Calculated properties

At the transition-state theory on rev-vdW-DF2//r²SCAN+rVV10 level, the reaction C4H9S* → C4H8 + SH* at a full inhibitor layer of butanethiol (bound by BuSH → C4H9S* + ½ H2; 5.6 per nm²) on clean (110) facet of Cu (slab cell with a surface area of 1.08 nm²) (remark: r2SCAN+rVV10 missed its lab check on layers' densities and losses; a surface atom is also pulled from its site; other bonds change too; with estimated vibrations) shows a log10 of the net rate per site in s⁻¹ at 150 °C, for this reaction in the absence of competing ones of -4.4, a log10 of the net rate per site in s⁻¹ at 250 °C, for this reaction in the absence of competing ones of -0.9, a log10 of the net rate per site in s⁻¹ at 350 °C, for this reaction in the absence of competing ones of 1.4 and a log10 of the net rate per site in s⁻¹ at 450 °C, for this reaction in the absence of competing ones of 3.1.